HfTa (I4₁/amd, tetragonal); PBEsol (remark: doubtful: it includes the strain energy of another functional's geometry); formation energy: 0.2 eV per atom